Ag2In (space group No. 63)
functional: HSE06
computed E_gap: 0.00 eV

L12-ordered CrPt3, (001) plane strained biaxially by -0.75%
functional: WC
computed E_gap: 0.00 eV

KPtO6I (space group No. 149)
functional: LDA
computed E_gap: 1.14 eV

Kr (space group Pm-3n), at 6 GPa
functional: r²SCAN+D3(BJ)
computed E_gap: 7.92 eV
measured: Kr (solid, Fm-3m) at ambient pressure: band gap = 11.7 eV